Computed values

the aqueous cleavage of the Si-F bond of Si(OH)3-F by OH⁻, 6 further explicit waters, etchant at 1 mol/L, an alternative to the lowest path found, associative path by ωB97M-V/SMD//B3LYP-D4 (remark: this method missed its lab check) -> Gibbs energy barrier at 25 °C (largest rise from the reactants or any minimum reached first) 61.4 kJ/mol
gas-phase protolysis Rh(C2H4)2(acac) + N2H4 → Rh(NH2NH)(C2H4)2 + Hacac, Hacac: acetylacetone (enol), acac: acetylacetonate by ωB97X-D3(BJ) -> Rh-N distance (new bond in the first product) 2.00 Å, Rh-N Mayer bond order (new bond in the first product) 1.22, Hirshfeld charge on the Rh in the first product 0.26 e, H-O distance (new bond in the second product) 1.01 Å, H-O Mayer bond order (new bond in the second product) 0.86
single-layer GaSe capped with an antiparallel MgBr2 monolayer in the AbbA CbA arrangement, stacking sequence read from the bottom up, capital letters denote anions, lattice-matched by strain by optB86b-vdW (remark: not checked against measurements) -> valence band maximum relative to the vacuum above -5.782 eV, conduction band minimum relative to the vacuum above -3.950 eV
reaction Zr(MeCp)2(CH3)* → Zr(MeCp)2* + CH3* on Si-terminated ZrSi2(021) (axes c < a < b) by optB88-vdW//rev-vdW-DF2 (remark: the same calculation in rev-vdW-DF2 missed its lab check; the barrier may be too low, as DFT didn't follow the whole path) -> activation barrier from the adsorbed reactant 0.46 eV
HCO adsorbed on Ru(0001) precovered with 5.9 O per nm², 1.02 nm² cell by r²SCAN+rVV10//rev-vdW-DF2 (remark: the same calculation in rev-vdW-DF2 missed its lab check on clean surfaces) -> formation energy (against CH4(g), H2O(g) and H2(g)) 1.29 eV
BeSe [F-43m], fully relaxed (111)[11-2] shear deformation by DFT (r2SCAN) -> shortest Be-Se distance (among the unstrained crystal's neighbours, at the highest stress) 2.2 Å, longest Be-Se distance (among the unstrained crystal's neighbours, at the highest stress) 2.43 Å
a-InGaO (In:Ga = 2:1), O atom (bonded to 2 In and 1 Ga; 3.71 Å from the defect) at an O vacancy (charge 0; the missing O was bonded to 2 In and 1 Ga; nearest metals In at 1.9 Å, In at 2.1 Å, Ga at 2.2 Å, In at 3.6 Å and In at 3.6 Å) by HSE06 on r²SCAN geometries (remark: such values missed their lab check; a learned potential made the glass; it may ionize in a larger cell) -> quadrupole coupling C_Q of ¹⁷O 4.44 MHz
Ti [P63/mmc], interstitial nickel (Ni_i) diffusion by DFT (r2SCAN) -> magnetic moment of Ni (in the lowest state) 0 μB, relaxation volume (in the lowest state) 13.7 Å³, shortest Ni-Ti distance (in the lowest state) 2.17 Å
unpassivated GaAs(110) surface, reaction WF6 → WF5* + F* (dissociative adsorption), 1.35 nm² surface cell by r²SCAN+rVV10 (remark: this method missed its lab check on barriers) -> activation barrier (from the adsorbed state) 0.62 eV, transition-state energy (relative to the separated reactants) 0.11 eV, reverse barrier 0.48 eV, overall barrier (largest rise from any state to a later one) 0.62 eV
GaP (space group F-43m) doped with 7.7×10²⁰ cm⁻³ Si occupying 3.12% of the Ga sublattice, neutral dopants in a periodic supercell, undoped r2SCAN lattice parameters, without SOC by LAK on r²SCAN geometries (remark: the same calculation in HSE06 missed its lab check) -> optical effective mass (undoped host with as many electrons in rigid bands) 0.443 m_e, unscreened plasma energy (undoped host with as many electrons in rigid bands) 1.55 eV
4H-SiC [P63mc], complex of a carbon monovacancy and a scandium dopant on a silicon site, at the h site of C and the k site of Si, spin moment 1 μB in charge state 0 and 0 μB in charge state -1 by r²SCAN + one-dimensional multiphonon theory with HSE06 coupling (remark: the spin is unsure; from an extrapolated curve; other routes probably dominate; such values missed their lab check badly, and real capture can be far faster) -> direct multiphonon capture cross-section at 300 K (hole capture at charge -1) 3e-22 cm²
Pt(CH2CHCH2)2 + GeH4 → PtH(CH2CHCH2) + GeH3CH2CHCH2 (gas-phase ligand exchange) by ωB97X-D3(BJ) -> reaction entropy at 298 K and 1 bar 70.2 J/(mol K), zero-point contribution to the reaction enthalpy -0.6 kJ/mol
Co [Fm-3m], free-standing 3 nm thick (111) film, 15 atomic layers, 300 K, current along [10-1] by RPBE on rescaled PBEsol geometries (remark: not checked against measurements) -> ballistic conductance per width 49.1 G₀/nm, ballistic conductance per cross-sectional area 1.24 ×10¹⁵ S/m², ratio to the bulk's ballistic conductance per area 0.775, ratio to the bulk's conductivity (at the same constant relaxation time) 0.788, share of the ballistic conductance in the majority spin channel 41 %
fluorine-passivated β-Ga2O3(010) with 11.6 fluorine atoms per nm², ligand transfer F* + SiH2Cl2 → Cl* + SiH2FCl, which hands Cl to a top Ga atom (originally bonded to 3 F and 2 O), 1.37 nm² surface cell by HSE06-D3(BJ)//r²SCAN+rVV10 (remark: not checked against measurements; the surface is metastable, as it has a lower form) -> energy of the most strongly bound state found (relative to the separated reactants) -1.69 eV
Ge(100)-(2×1), with one H on each dimer atom, after adsorbing 0.8 HF per nm², 1.28 nm² cell by r²SCAN+rVV10 (remark: a rebuilt layer, which a real surface needn't reach; from a provisional projection) -> mean ICOHP of the intact back bonds to Ge before the modification (surface Ge bonded to 1 F of the added atoms) -5.07 eV, mean ICOHP of the intact back bonds to Ge after the modification (surface Ge bonded to 1 F of the added atoms) -5.14 eV
amorphous In-Zn oxide (In:Zn = 1:5), O atom (bonded to 2 In and 2 Zn; 3.08 Å from the defect) at interstitial H (charge +1; as a hydroxyl; nearest metals Zn at 2.2 Å, Zn at 2.3 Å, Zn at 2.4 Å, Zn at 2.5 Å and Zn at 2.6 Å) by HSE06 on r²SCAN geometries (remark: such values missed their lab check; a learned potential made the glass) -> quadrupole coupling C_Q of ¹⁷O 2.44 MHz
wurtzite CdS (P63mc) with Br on 1.39% of the S sites (2.8×10²⁰ cm⁻³), periodic array of neutral dopants, at the undoped r2SCAN+rVV10 lattice, no spin-orbit coupling by LAK on r²SCAN geometries (remark: the same calculation in HSE06 missed its lab check) -> Fermi level above the valence band edge 2.615 eV, rise of the absorption edge 0.703 eV, optical effective mass of the electrons 0.318 m_e, unscreened plasma energy 1.10 eV
amorphous In-Zn oxide (In:Zn = 1:2), Zn atom (bonded to 3 O; to 4 O without the defect; 1.64 Å from the defect) at an O vacancy (charge 0; the missing O was bonded to 2 In and 1 Zn; nearest metals In at 1.6 Å, Zn at 1.6 Å, In at 2.1 Å, Zn at 2.9 Å and Zn at 3.2 Å) by LAK on r²SCAN geometries (remark: such values missed their lab check; a learned potential made the glass) -> quadrupole coupling C_Q of ⁶⁷Zn -10.9 MHz
a-InGaZnO4, H atom (neighbours Zn at 1.70 Å (which has 4 O), Zn at 1.86 Å (4 O); nearest O at 2.69 and 2.71 Å) at an O vacancy holding one H (charge 0; as H on metal; the missing O was bonded to 1 In, 1 Ga and 2 Zn; nearest metals Zn at 2.0 Å, Zn at 2.0 Å, Ga at 2.5 Å, In at 2.6 Å and Ga at 3.3 Å) by LAK on r²SCAN geometries (remark: not checked against measurements; a learned potential made the glass; this form is never the stable one in HSE06) -> isotropic ¹H hyperfine coupling 6.3 MHz, principal ¹H hyperfine value (smallest in size) 5.4 MHz, principal ¹H hyperfine value (middle in size) 5.5 MHz, principal ¹H hyperfine value (largest in size) 8.0 MHz
oxidation of the Ge–H bond in the Ge cluster model Ge(GeH3)F2-H by peracetic acid in aqueous solution, stepwise oxidative pathway, 1 M etchant, 3 added explicit waters by ωB97M-V/SMD//B3LYP-D4 (remark: this method missed its lab check; in ωB97M-V/SMD it lies below a neighboring minimum, so is no barrier from that side) -> Gibbs energy of the first transition state relative to the separated reactants (Ge-O forms and H transfer, 25 °C) 33.7 kJ/mol
an O vacancy with added NH near the interface of amorphous SiO2 on amorphous InGaZnO4, 0.7 Å into the amorphous InGaZnO4 from interface 2 by TASK (remark: one site in one model; a metastable level in HSE06; the glass itself may hold the carrier; the passivant doesn't stay bonded at the defect; the same calculation in HSE06 missed its lab check) -> transition level above valence band of amorphous InGaZnO4 (+2/+1) 0.51 eV
SiO2(101) (α-cristobalite, 4.9 single silanols/nm²), band of the Si-O stretch of O bonded to Hf and Si (mixed with the Hf-O stretch of O bonded to Hf and Si; one mode per cell) at the reacting site after the step O-HfI3* + H2O → O-HfI2(OH)* + HI (earlier: HfI4 binds at O-H and loses I as HI), cell area 1.6 nm² by rev-vdW-DF2 (remark: not checked against measurements; the product may have lower forms) -> infrared intensity (per cell, field normal to the surface) 380 km/mol
gaseous SbCl3(NHMe2), name: trichloro(dimethylamine)antimony by binary-encounter-Bethe (BEB) theory on Hartree-Fock orbitals with an ωB97M-V threshold (remark: not checked against measurements) -> electron-impact ionization rate coefficient (Maxwellian electrons, kT = 2 eV) 4.6e-16 m³/s, electron-impact ionization rate coefficient (Maxwellian electrons, kT = 3 eV) 4e-15 m³/s, electron-impact ionization rate coefficient (Maxwellian electrons, kT = 5 eV) 2.7e-14 m³/s, electron-impact ionization rate coefficient (Maxwellian electrons, kT = 10 eV) 1.5e-13 m³/s
the reaction Ni(CO)2* → Ni(CO)* + CO* on Al-terminated Ni2Al3(10-11) by optB88-vdW//rev-vdW-DF2 (remark: the same calculation in rev-vdW-DF2 missed its lab check) -> activation barrier from the adsorbed reactant 0.81 eV